DFT results

the reaction H2* → 2 H* on Mo(110) precovered with 8.0 O per nm², 1.12 nm² cell; harmonic transition-state theory on r2SCAN+rVV10//rev-vdW-DF2 (remark: the same calculation in rev-vdW-DF2 missed its lab check on clean surfaces' barriers; getting through the layer probably has a higher barrier); log10 of the forward rate constant in s⁻¹ (200 °C): 12.9; log10 of the forward rate constant in s⁻¹ (300 °C): 12.4; log10 of the forward rate constant in s⁻¹ (400 °C): 12.1; log10 of the backward rate constant in s⁻¹ (300 °C, per site at unit coverages): 6.3; log10 of the reaction probability per collision from the gas (300 °C, if the layer doesn't block it): -0.2
SiH2OH(a) → SiHOH(a) + H(a) on the Si-terminated (112) face of the tetragonal polymorph of MoSi2; harmonic transition-state theory on rev-vdW-DF2 (remark: this method missed its lab check on barriers; the barrier may be too low, as DFT didn't follow the whole path); log10 of the forward rate constant in s⁻¹ (200 °C): 6.1; log10 of the forward rate constant in s⁻¹ (300 °C): 7.4; log10 of the forward rate constant in s⁻¹ (400 °C): 8.2; log10 of the backward rate constant in s⁻¹ (300 °C, per site at unit coverages): 4.7
the reaction RuOF* → RuF* + O* on Ru(0001) precovered with 5.9 N per nm², 1.02 nm² cell; harmonic transition-state theory on RPBE//rev-vdW-DF2; log10 of the forward rate constant in s⁻¹ (200 °C): 9.7; log10 of the forward rate constant in s⁻¹ (300 °C): 10.2; log10 of the forward rate constant in s⁻¹ (400 °C): 10.5; log10 of the backward rate constant in s⁻¹ (300 °C, per site at unit coverages): 7.2
the reaction CNH2* → NH2* + C* on Rh(111) precovered with 4.0 C per nm², 1.01 nm² cell; harmonic transition-state theory on RPBE//rev-vdW-DF2 (remark: the layer rearranges into a higher form than its reference, and a lower one may exist); log10 of the forward rate constant in s⁻¹ (200 °C): -9.4; log10 of the forward rate constant in s⁻¹ (300 °C): -5.6; log10 of the forward rate constant in s⁻¹ (400 °C): -2.9; log10 of the backward rate constant in s⁻¹ (300 °C, per site at unit coverages): 4.9
SiHF* → SiF* + H* on Ir(211); harmonic transition-state theory on rev-vdW-DF2 (remark: this method missed its lab check on barriers; the saddle is mainly another motion than the bond's breaking); log10 of the forward rate constant in s⁻¹ (200 °C): 11.8; log10 of the forward rate constant in s⁻¹ (300 °C): 11.9; log10 of the forward rate constant in s⁻¹ (400 °C): 12.0; log10 of the backward rate constant in s⁻¹ (300 °C, per site at unit coverages): -2.0